Computed values

Q: What does PBEsol give for tetragonal VIr2Rh [No. 123] ((110)-plane biaxial strain: -2%) (remark: without LO-TO splitting)?
A: The maximum zone-center phonon frequency (no LO-TO splitting) is 244 cm^-1.

Task: estimate the PBEsol result for RbK5P2 [P3m1] (remark: without LO-TO splitting).
Answer: maximum zone-center phonon frequency (no LO-TO splitting) 168 cm^-1

Q: What does PBEsol give for MoGaO4 [Cmmm] (remark: without LO-TO splitting)?
A: The maximum zone-center phonon frequency (no LO-TO splitting) is 812 cm^-1.

Q: What does r2SCAN give for tetragonal Rb5KSOTe [No. 99] (remark: without LO-TO splitting)?
A: The maximum zone-center phonon frequency (no LO-TO splitting) is 312 cm^-1.